Computed values

| formula | space group | method | result |
|---|---|---|---|
| vanadium disulfide | No. 186 | r2SCAN+rVV10 | V 3d partial density of states at the Fermi level per eV per V atom 0.34; S 3p partial density of states at the Fermi level per eV per S atom 0.022 |
| TaWB | Cmcm | r²SCAN | Ta 5d partial density of states at the Fermi level per eV per Ta atom 0.37; W 5d partial density of states at the Fermi level per eV per W atom 0.40; B 2p partial density of states at the Fermi level per eV per B atom 0.062 |
| Ti8C3Sb2N3 | No. 164 | r²SCAN | Ti 3d partial density of states at the Fermi level per eV per Ti atom 0.84; C 2p partial density of states at the Fermi level per eV per C atom 0.074; Sb 5s partial density of states at the Fermi level per eV per Sb atom 0.050; Sb 5p partial density of states at the Fermi level per eV per Sb atom 0.34; N 2p partial density of states at the Fermi level per eV per N atom 0.099 |
| La2Rh7 | P63/mmc | r²SCAN | La 5d partial density of states at the Fermi level per eV per La atom 0.31; La 4f partial density of states at the Fermi level per eV per La atom 0.054; Rh 4d partial density of states at the Fermi level per eV per Rh atom 1.01 |
| La2Pd | Pnma | r²SCAN | La 5d partial density of states at the Fermi level per eV per La atom 1.11; La 4f partial density of states at the Fermi level per eV per La atom 0.11; Pd 4d partial density of states at the Fermi level per eV per Pd atom 0.20 |
| Pt6Cu5B | Immm | r²SCAN | Pt 5d partial density of states at the Fermi level per eV per Pt atom 0.50; Cu 3d partial density of states at the Fermi level per eV per Cu atom 0.24; B 2p partial density of states at the Fermi level per eV per B atom 0.21 |
| Sn3Pd4Ba2Sb | No. 115 | r²SCAN | Ba 5d partial density of states at the Fermi level per eV per Ba atom 0.54; Pd 4d partial density of states at the Fermi level per eV per Pd atom 0.27; Sn 5s partial density of states at the Fermi level per eV per Sn atom 0.056; Sn 5p partial density of states at the Fermi level per eV per Sn atom 0.74; Sb 5s partial density of states at the Fermi level per eV per Sb atom 0.031; Sb 5p partial density of states at the Fermi level per eV per Sb atom 0.40 |
| Ti4Mo2In3C3 | C2/c | r²SCAN | Ti 3d partial density of states at the Fermi level per eV per Ti atom 0.66; Mo 4d partial density of states at the Fermi level per eV per Mo atom 0.73; In 5s partial density of states at the Fermi level per eV per In atom 0.012; In 5p partial density of states at the Fermi level per eV per In atom 0.13; C 2p partial density of states at the Fermi level per eV per C atom 0.054 |